Tl3Ca4O9 (C2/m) by r2SCAN+rVV10 -> elongation of the equilibrium shape 1.19, flatness of the equilibrium shape 1.045, mean surface energy of the equilibrium shape 0.96 J/m², formation energy of a 5 nm particle -1.898 eV per atom, sphericity of the equilibrium shape 0.90
ScTe (#194) by r2SCAN meta-GGA -> elongation of the equilibrium shape 1.25, flatness of the equilibrium shape 1, share of the equilibrium shape on its main form of face 51 %, mean surface energy of the equilibrium shape 0.61 J/m², formation energy of a 5 nm particle -1.197 eV per atom, sphericity of the equilibrium shape 0.92
TiS (P-6m2) by r2SCAN meta-GGA -> elongation of the equilibrium shape 1, flatness of the equilibrium shape 1.01, mean surface energy of the equilibrium shape 1.642 J/m², formation energy of a 5 nm particle -1.459 eV per atom, sphericity of the equilibrium shape 0.95
Fe5Si2B (I4/mcm) by r2SCAN meta-GGA -> elongation of the equilibrium shape 1, flatness of the equilibrium shape 1.2, mean surface energy of the equilibrium shape 2.03 J/m², formation energy of a 5 nm particle -0.056 eV per atom, sphericity of the equilibrium shape 0.96
CsTi4S8 (R-3m) by r2SCAN meta-GGA -> elongation of the equilibrium shape 1, flatness of the equilibrium shape 2.17, share of the equilibrium shape on its main form of face 34 %, mean surface energy of the equilibrium shape 0.259 J/m², formation energy of a 5 nm particle -1.552 eV per atom, sphericity of the equilibrium shape 0.85
Hg4CdSe5 (I-4m2) by r2SCAN+rVV10 -> elongation of the equilibrium shape 1, flatness of the equilibrium shape 1.32, share of the equilibrium shape on its main form of face 32 %, mean surface energy of the equilibrium shape 0.323 J/m², formation energy of a 5 nm particle -0.250 eV per atom, sphericity of the equilibrium shape 0.91
PbTlLi6 (#166) by r2SCAN+rVV10 -> elongation of the equilibrium shape 1, flatness of the equilibrium shape 1, mean surface energy of the equilibrium shape 0.719 J/m², formation energy of a 5 nm particle -0.212 eV per atom, sphericity of the equilibrium shape 0.96
In4MgSc3 (#139) by r2SCAN meta-GGA -> elongation of the equilibrium shape 1.16, flatness of the equilibrium shape 1, mean surface energy of the equilibrium shape 1.04 J/m², formation energy of a 5 nm particle -0.289 eV per atom, sphericity of the equilibrium shape 0.94
GaZn2 (#139) by r2SCAN+rVV10 -> elongation of the equilibrium shape 1.61, flatness of the equilibrium shape 1, share of the equilibrium shape on its main form of face 60 %, mean surface energy of the equilibrium shape 0.73 J/m², formation energy of a 5 nm particle 0.157 eV per atom, sphericity of the equilibrium shape 0.88
Nb2PtS7 (C2/m) by r2SCAN+D4 -> elongation of the equilibrium shape 1.53, flatness of the equilibrium shape 2.87, share of the equilibrium shape on its main form of face 60 %, mean surface energy of the equilibrium shape 0.31 J/m², formation energy of a 5 nm particle -0.784 eV per atom
two-layer pseudowollastonite (CaSiO3) by r2SCAN+rVV10 -> elongation of the equilibrium shape 1.25, flatness of the equilibrium shape 1.109, share of the equilibrium shape on its main form of face 26 %, mean surface energy of the equilibrium shape 1.09 J/m², formation energy of a 5 nm particle -3.186 eV per atom, sphericity of the equilibrium shape 0.91
Mo3V (#225) by r2SCAN meta-GGA -> elongation of the equilibrium shape 1, flatness of the equilibrium shape 1, share of the equilibrium shape on its main form of face 48 %, mean surface energy of the equilibrium shape 3.19 J/m², formation energy of a 5 nm particle 0.265 eV per atom, sphericity of the equilibrium shape 0.97
Ga2Ni3Ca (#191) by r2SCAN+rVV10 -> elongation of the equilibrium shape 1.11, flatness of the equilibrium shape 1, share of the equilibrium shape on its main form of face 34 %, mean surface energy of the equilibrium shape 1.782 J/m², formation energy of a 5 nm particle -0.258 eV per atom, sphericity of the equilibrium shape 0.96
Au3Ag8 (#12) by r2SCAN+rVV10 -> elongation of the equilibrium shape 1, flatness of the equilibrium shape 1, mean surface energy of the equilibrium shape 1.258 J/m², formation energy of a 5 nm particle 0.113 eV per atom, sphericity of the equilibrium shape 0.93
Nb2Te3 (#12) by r2SCAN meta-GGA -> elongation of the equilibrium shape 1.05, flatness of the equilibrium shape 8.417, share of the equilibrium shape on its main form of face 81 %
La3Ni2O7 (Cmcm) by r2SCAN meta-GGA -> elongation of the equilibrium shape 1.04, flatness of the equilibrium shape 1.19, share of the equilibrium shape on its main form of face 32 %, mean surface energy of the equilibrium shape 1.19 J/m², formation energy of a 5 nm particle -2.658 eV per atom, sphericity of the equilibrium shape 0.95
Sc3NaS4 (#194) by r2SCAN meta-GGA -> elongation of the equilibrium shape 1, flatness of the equilibrium shape 1.253, mean surface energy of the equilibrium shape 0.81 J/m², formation energy of a 5 nm particle -1.929 eV per atom, sphericity of the equilibrium shape 0.92
Tl5Ca3 (#63) by r2SCAN+rVV10 -> elongation of the equilibrium shape 1.03, flatness of the equilibrium shape 1.023, mean surface energy of the equilibrium shape 0.71 J/m², formation energy of a 5 nm particle -0.264 eV per atom, sphericity of the equilibrium shape 0.94
SnScNd (#139) by r2SCAN meta-GGA -> elongation of the equilibrium shape 1, flatness of the equilibrium shape 1.4, mean surface energy of the equilibrium shape 0.93 J/m², formation energy of a 5 nm particle -0.550 eV per atom, sphericity of the equilibrium shape 0.89
ZnRhSc (#63) by r2SCAN meta-GGA -> elongation of the equilibrium shape 1.05, flatness of the equilibrium shape 1.112, share of the equilibrium shape on its main form of face 30 %, mean surface energy of the equilibrium shape 1.48 J/m², formation energy of a 5 nm particle -0.560 eV per atom, sphericity of the equilibrium shape 0.95
Al3Ga2O8 (#12) by r2SCAN meta-GGA -> elongation of the equilibrium shape 1.11, flatness of the equilibrium shape 1.64, mean surface energy of the equilibrium shape 0.917 J/m², formation energy of a 5 nm particle -2.539 eV per atom
Hf3Ge2 (P4/mbm) by r2SCAN+rVV10 -> elongation of the equilibrium shape 1.01, flatness of the equilibrium shape 1, share of the equilibrium shape on its main form of face 54 %, mean surface energy of the equilibrium shape 2.18 J/m², formation energy of a 5 nm particle -0.473 eV per atom, sphericity of the equilibrium shape 0.96
Ta5Ge3B (P63/mcm) by r2SCAN meta-GGA -> elongation of the equilibrium shape 1.03, flatness of the equilibrium shape 1, share of the equilibrium shape on its main form of face 39 %, mean surface energy of the equilibrium shape 2.074 J/m², formation energy of a 5 nm particle -0.253 eV per atom, sphericity of the equilibrium shape 0.96
Sr3In3Al (C2/m) by r2SCAN+rVV10 -> elongation of the equilibrium shape 1.04, flatness of the equilibrium shape 1.27, share of the equilibrium shape on its main form of face 29 %, mean surface energy of the equilibrium shape 0.716 J/m², formation energy of a 5 nm particle -0.316 eV per atom, sphericity of the equilibrium shape 0.92